Computed values

(001) triclinic Ga2Mn surface [P-1] by r2SCAN => E_surf 0.88 J m⁻²
La3Pt4Al7 [C2/m], (112) surface by r²SCAN+rVV10 => E_surf 1.32 J m⁻²
(10-12) hexagonal DyGaZn surface [P63/mmc] by r2SCAN => E_surf 1.15 J m⁻²
(01-12) rhombohedral Al3CoO6 surface [R3], spin-restricted by r2SCAN => E_surf 1.92 J m⁻²